Calculated properties

pair of neutral Tc and Te atoms in vacuum, lowest electronic state found, spin-unrestricted; scalar-relativistic r²SCAN; net unpaired electron count at an internuclear distance of 0.35 Å 1; net unpaired electron count at an internuclear distance of 0.4 Å 3; net unpaired electron count at an internuclear distance of 0.45 Å 3; net unpaired electron count at an internuclear distance of 0.5 Å 5; net unpaired electron count at an internuclear distance of 0.6 Å 3; net unpaired electron count at an internuclear distance of 0.7 Å 1
pair of neutral Zr and Cd atoms in vacuum, lowest electronic state found, spin-unrestricted; scalar-relativistic r²SCAN; net unpaired electron count at an internuclear distance of 0.7 Å 4; net unpaired electron count at an internuclear distance of 0.8 Å 4; net unpaired electron count at an internuclear distance of 0.9 Å 4; net unpaired electron count at an internuclear distance of 1 Å 4; net unpaired electron count at an internuclear distance of 1.1 Å 4; net unpaired electron count at an internuclear distance of 1.2 Å 4
pair of neutral La and Lu atoms in vacuum, lowest electronic state found, spin-unrestricted; scalar-relativistic Hartree-Fock (remark: unlike r2SCAN's); net unpaired electron count at an internuclear distance of 2.2 Å 4
an isolated pair of neutral Cl and As atoms, lowest electronic state found, spin-unrestricted; scalar-relativistic r²SCAN; net unpaired electron count at an internuclear distance of 0.5 Å 4; net unpaired electron count at an internuclear distance of 0.6 Å 2; net unpaired electron count at an internuclear distance of 0.7 Å 2; net unpaired electron count at an internuclear distance of 0.8 Å 2; net unpaired electron count at an internuclear distance of 0.9 Å 2; net unpaired electron count at an internuclear distance of 1 Å 2
pair of neutral Ca and Cr atoms in vacuum, lowest electronic state found, spin-unrestricted; scalar-relativistic LDA (remark: unlike r2SCAN's); net unpaired electron count at an internuclear distance of 0.9 Å 0.00; net unpaired electron count at an internuclear distance of 1.1 Å 2; net unpaired electron count at an internuclear distance of 1.2 Å 2; net unpaired electron count at an internuclear distance of 1.3 Å 2; net unpaired electron count at an internuclear distance of 1.4 Å 2; net unpaired electron count at an internuclear distance of 1.5 Å 2
an isolated pair of neutral Pt atoms, lowest electronic state found, spin-unrestricted; scalar-relativistic r²SCAN (remark: spin-contaminated, so the true ground state's may differ); net unpaired electron count at an internuclear distance of 0.6 Å 0.00; net unpaired electron count at an internuclear distance of 0.7 Å 0.00
an isolated pair of neutral Na and Lu atoms, lowest electronic state found, spin-unrestricted; scalar-relativistic r²SCAN (remark: spin-contaminated, so the true ground state's may differ); net unpaired electron count at an internuclear distance of 0.8 Å 0.00; net unpaired electron count at an internuclear distance of 0.9 Å 0.00; net unpaired electron count at an internuclear distance of 1 Å 0.00; net unpaired electron count at an internuclear distance of 1.1 Å 0.00; net unpaired electron count at an internuclear distance of 1.2 Å 0.00; net unpaired electron count at an internuclear distance of 1.3 Å 0.00
pair of neutral In and La atoms in vacuum, lowest electronic state found, spin-unrestricted; scalar-relativistic r²SCAN; net unpaired electron count at an internuclear distance of 1.5 Å 0.00; net unpaired electron count at an internuclear distance of 1.6 Å 0.00; net unpaired electron count at an internuclear distance of 1.8 Å 0.00; net unpaired electron count at an internuclear distance of 2 Å 0.00; net unpaired electron count at an internuclear distance of 2.2 Å 0.00; net unpaired electron count at an internuclear distance of 2.4 Å 2
an isolated pair of neutral Ni and Ag atoms, lowest electronic state found, spin-unrestricted; scalar-relativistic ωB97M-V (remark: unlike r2SCAN's); net unpaired electron count at an internuclear distance of 0.4 Å 1
pair of neutral Fe and Tc atoms in vacuum, lowest electronic state found, spin-unrestricted; scalar-relativistic r²SCAN; net unpaired electron count at an internuclear distance of 0.25 Å 1; net unpaired electron count at an internuclear distance of 0.3 Å 1; net unpaired electron count at an internuclear distance of 0.35 Å 1; net unpaired electron count at an internuclear distance of 0.4 Å 1; net unpaired electron count at an internuclear distance of 0.45 Å 1; net unpaired electron count at an internuclear distance of 0.5 Å 1
an isolated pair of neutral Al and V atoms, lowest electronic state found, spin-unrestricted; scalar-relativistic LDA (remark: unlike r2SCAN's); net unpaired electron count at an internuclear distance of 0.8 Å 2
an isolated pair of neutral Ge and Ag atoms, lowest electronic state found, spin-unrestricted; scalar-relativistic ωB97M-V (remark: unlike r2SCAN's); net unpaired electron count at an internuclear distance of 1.5 Å 1
pair of neutral Rh and Re atoms in vacuum, lowest electronic state found, spin-unrestricted; scalar-relativistic r²SCAN; net unpaired electron count at an internuclear distance of 0.4 Å 4; net unpaired electron count at an internuclear distance of 0.45 Å 4; net unpaired electron count at an internuclear distance of 0.5 Å 4; net unpaired electron count at an internuclear distance of 0.6 Å 6; net unpaired electron count at an internuclear distance of 0.7 Å 6; net unpaired electron count at an internuclear distance of 0.9 Å 4
pair of neutral Nb and Bi atoms in vacuum, lowest electronic state found, spin-unrestricted; scalar-relativistic PBE0 (remark: unlike r2SCAN's); net unpaired electron count at an internuclear distance of 1.3 Å 0.00
pair of neutral Si and Cu atoms in vacuum, lowest electronic state found, spin-unrestricted; scalar-relativistic Hartree-Fock (remark: unlike r2SCAN's); net unpaired electron count at an internuclear distance of 1.5 Å 3; net unpaired electron count at an internuclear distance of 1.6 Å 3; net unpaired electron count at an internuclear distance of 1.8 Å 3; net unpaired electron count at an internuclear distance of 2 Å 3
pair of neutral Si and Pb atoms in vacuum, lowest electronic state found, spin-unrestricted; scalar-relativistic r²SCAN; net unpaired electron count at an internuclear distance of 2 Å 2; net unpaired electron count at an internuclear distance of 2.2 Å 2
pair of neutral Ne and Ni atoms in vacuum, lowest electronic state found, spin-unrestricted; scalar-relativistic LDA (remark: unlike r2SCAN's); net unpaired electron count at an internuclear distance of 1.6 Å 0.00; net unpaired electron count at an internuclear distance of 1.8 Å 0.00
an isolated pair of neutral Li and Fe atoms, lowest electronic state found, spin-unrestricted; scalar-relativistic r²SCAN (remark: spin-contaminated, so the true ground state's may differ); net unpaired electron count at an internuclear distance of 1.8 Å 3; net unpaired electron count at an internuclear distance of 2 Å 3
pair of neutral Ni and Zn atoms in vacuum, lowest electronic state found, spin-unrestricted; scalar-relativistic r²SCAN; net unpaired electron count at an internuclear distance of 1.5 Å 0.00; net unpaired electron count at an internuclear distance of 1.6 Å 0.00; net unpaired electron count at an internuclear distance of 1.8 Å 2; net unpaired electron count at an internuclear distance of 2 Å 2; net unpaired electron count at an internuclear distance of 2.2 Å 2
pair of neutral Ru and Te atoms in vacuum, lowest electronic state found, spin-unrestricted; scalar-relativistic Hartree-Fock (remark: unlike r2SCAN's); net unpaired electron count at an internuclear distance of 1.8 Å 4
pair of neutral Se and W atoms in vacuum, lowest electronic state found, spin-unrestricted; scalar-relativistic ωB97M-V (remark: unlike r2SCAN's); net unpaired electron count at an internuclear distance of 1.3 Å 2; net unpaired electron count at an internuclear distance of 1.4 Å 2; net unpaired electron count at an internuclear distance of 1.5 Å 2; net unpaired electron count at an internuclear distance of 1.6 Å 2; net unpaired electron count at an internuclear distance of 1.8 Å 2; net unpaired electron count at an internuclear distance of 2 Å 2
pair of neutral Li and Ne atoms in vacuum, lowest electronic state found, spin-unrestricted; scalar-relativistic r²SCAN; net unpaired electron count at an internuclear distance of 2 Å 1; net unpaired electron count at an internuclear distance of 2.2 Å 1; net unpaired electron count at an internuclear distance of 2.4 Å 1; net unpaired electron count at an internuclear distance of 2.6 Å 1; net unpaired electron count at an internuclear distance of 2.8 Å 1
pair of neutral Ar and Os atoms in vacuum, lowest electronic state found, spin-unrestricted; scalar-relativistic CCSD(T) (remark: unlike r2SCAN's); net unpaired electron count at an internuclear distance of 0.9 Å 0.00; net unpaired electron count at an internuclear distance of 2 Å 2
pair of neutral Kr and Cd atoms in vacuum, lowest electronic state found, spin-unrestricted; scalar-relativistic PBE0 (remark: unlike r2SCAN's); net unpaired electron count at an internuclear distance of 0.45 Å 2; net unpaired electron count at an internuclear distance of 0.6 Å 0.00; net unpaired electron count at an internuclear distance of 0.7 Å 0.00
an isolated pair of neutral B and Cd atoms, lowest electronic state found, spin-unrestricted; scalar-relativistic PBE0 (remark: unlike r2SCAN's); net unpaired electron count at an internuclear distance of 0.35 Å 1; net unpaired electron count at an internuclear distance of 0.9 Å 1; net unpaired electron count at an internuclear distance of 1.6 Å 1
pair of neutral Si and Ta atoms in vacuum, lowest electronic state found, spin-unrestricted; scalar-relativistic MP2 (remark: less sure, as one determinant describes the pair poorly; unlike r2SCAN's); net unpaired electron count at an internuclear distance of 1.8 Å 1
pair of neutral P and Lu atoms in vacuum, lowest electronic state found, spin-unrestricted; scalar-relativistic r²SCAN (remark: spin-contaminated, so the true ground state's may differ); net unpaired electron count at an internuclear distance of 1.4 Å 0.00; net unpaired electron count at an internuclear distance of 1.5 Å 0.00; net unpaired electron count at an internuclear distance of 1.6 Å 0.00
pair of neutral Cu and Sr atoms in vacuum, lowest electronic state found, spin-unrestricted; scalar-relativistic r²SCAN; net unpaired electron count at an internuclear distance of 0.6 Å 3; net unpaired electron count at an internuclear distance of 0.7 Å 1; net unpaired electron count at an internuclear distance of 0.8 Å 1; net unpaired electron count at an internuclear distance of 0.9 Å 1; net unpaired electron count at an internuclear distance of 1 Å 1; net unpaired electron count at an internuclear distance of 1.1 Å 1
pair of neutral Fe and Rb atoms in vacuum, lowest electronic state found, spin-unrestricted; scalar-relativistic Hartree-Fock (remark: unlike r2SCAN's); net unpaired electron count at an internuclear distance of 2.4 Å 5; net unpaired electron count at an internuclear distance of 2.6 Å 5
an isolated pair of neutral Cd and Re atoms, lowest electronic state found, spin-unrestricted; scalar-relativistic LDA (remark: unlike r2SCAN's); net unpaired electron count at an internuclear distance of 0.7 Å 1; net unpaired electron count at an internuclear distance of 0.8 Å 1; net unpaired electron count at an internuclear distance of 2 Å 3
pair of neutral Tc and Ru atoms in vacuum, lowest electronic state found, spin-unrestricted; scalar-relativistic CCSD(T) (remark: unlike r2SCAN's); net unpaired electron count at an internuclear distance of 0.45 Å 3; net unpaired electron count at an internuclear distance of 0.7 Å 3
pair of neutral Ne and Tl atoms in vacuum, lowest electronic state found, spin-unrestricted; scalar-relativistic ωB97M-V (remark: unlike r2SCAN's); net unpaired electron count at an internuclear distance of 0.9 Å 1; net unpaired electron count at an internuclear distance of 1.1 Å 1